Calculated properties

r²SCAN predicts that Cu3PdHf2 (No. 99) has a ρλ along the c-axis of 93.62 10⁻¹⁶ Ω m².
r²SCAN predicts that Rh2MgCaGe2 (No. 164) has a ρλ along the c-axis of 20.84 10⁻¹⁶ Ω m².
GGA-PBEsol gives AlB2-type VB2 (P6/mmm) a ρλ along the c-axis of 6.304 10⁻¹⁶ Ω m².
r²SCAN predicts that IrRu2Si3 (No. 123) has a ρλ along the c-axis of 15.71 10⁻¹⁶ Ω m².
r²SCAN gives CaYNi2As2 (P-3m1) a ρλ along the c-axis of 1340 10⁻¹⁶ Ω m².
GGA-PBEsol gives ZnCuSr (No. 129) a ρλ along the c-axis of 29.57 10⁻¹⁶ Ω m².
GGA-PBEsol gives GaZn2Lu3 (No. 123) (same cell size and shape as Y3Zn2Ga) a ρλ along the c-axis of 14.97 10⁻¹⁶ Ω m².
r²SCAN predicts that RuTa5 (No. 123) has a ρλ along the c-axis of 20.30 10⁻¹⁶ Ω m².
r²SCAN gives AuCaB (No. 187) (same cell size and shape as CaIrB) a ρλ along the c-axis of 51.56 10⁻¹⁶ Ω m².
r²SCAN gives Zn3ZrTi2 (No. 123) (same cell size and shape as Ti2NbZn3) a ρλ along the c-axis of 18.25 10⁻¹⁶ Ω m².
r²SCAN predicts that SrCu2In2 (I4/mmm) has a ρλ along the c-axis of 16.08 10⁻¹⁶ Ω m².
GGA-PBEsol predicts that NiSi2 (No. 140) has a ρλ along the c-axis of 16.06 10⁻¹⁶ Ω m².
r²SCAN gives Co2AlGe2 (P-3m1) (on the lattice of Co2AlSi2) a ρλ along the c-axis of 21.70 10⁻¹⁶ Ω m².
r²SCAN gives ZnBaGeSi2 (No. 119) a ρλ along the c-axis of 99.72 10⁻¹⁶ Ω m².
GGA-PBEsol predicts that PtAg (No. 123) (3/3 superlattice) has a ρλ along the c-axis of 16.03 10⁻¹⁶ Ω m².
BEEF-vdW predicts that Co2LaB2 (No. 139) (under biaxial strain of -3% in the (001) plane) has a ρλ along the c-axis of 11.40 10⁻¹⁶ Ω m², an E_strain of 23.11 meV atom⁻¹ and a half-trace of the in-plane stress tensor (compression negative) of -8.898 GPa.
r²SCAN gives Zr2SnN (R3m) (on the lattice of Ti2SnN) (remark: doubtful) a ρλ along the c-axis of 34.85 10⁻¹⁶ Ω m².
r²SCAN predicts that YHf2N3 (P-3m1) has a ρλ along the c-axis of 11.18 10⁻¹⁶ Ω m².
GGA-PBEsol predicts that Lu2YMgO (No. 123) (same cell size and shape as MgYSc2O) has a ρλ along the c-axis of 15.13 10⁻¹⁶ Ω m².
GGA-PBEsol gives hcp Au (No. 194) a ρλ along the c-axis of 8.607 10⁻¹⁶ Ω m².
r²SCAN gives Zr2NbCN2 (No. 107) a ρλ along the c-axis of 23.74 10⁻¹⁶ Ω m².
GGA-PBEsol gives NiMgGe (P4/nmm) (on the lattice of NiAlGe) a ρλ along the c-axis of 12.57 10⁻¹⁶ Ω m².
r²SCAN predicts that AlHfS (No. 129) has a ρλ along the c-axis of 94.12 10⁻¹⁶ Ω m².
GGA-PBEsol predicts that CdZnSn (P63mc) (on the lattice of MgZnSn) has a ρλ along the c-axis of 13.72 10⁻¹⁶ Ω m².
r²SCAN predicts that Y2Ag (No. 123) has a ρλ along the c-axis of 38.24 10⁻¹⁶ Ω m².
GGA-PBEsol gives Au2MgCaSi (No. 119) (same cell size and shape as CaMgAu2Al) a ρλ along the c-axis of 12.56 10⁻¹⁶ Ω m².
GGA-PBEsol gives LuGeTe (P4/nmm) (on the lattice of ScGeTe) a ρλ along the c-axis of 24.89 10⁻¹⁶ Ω m².
GGA-PBEsol predicts that BaCa (P-3m1) has a ρλ along the c-axis of 23.88 10⁻¹⁶ Ω m².
r²SCAN gives PdAu2In2 (No. 164) a ρλ along the c-axis of 10.09 10⁻¹⁶ Ω m².
r²SCAN gives Sn3PdSr (No. 107) a ρλ along the c-axis of 25.84 10⁻¹⁶ Ω m².
r²SCAN predicts that InCuAg4 (No. 156) has a ρλ along the c-axis of 11.89 10⁻¹⁶ Ω m².
GGA-PBEsol predicts that Ga2Cu2Ge (No. 164) has a ρλ along the c-axis of 9.132 10⁻¹⁶ Ω m².